Calculations on hexagonal In2Sn in P63/mmc, #194 with DFT-r2SCAN yield a lowest optical phonon frequency at Γ (imaginary shown as negative) of -30.50 cm^-1.
Calculations on MgSiSe3 in R-3 with MS-PBEl yield a calculated band-gap energy of 1.26 eV.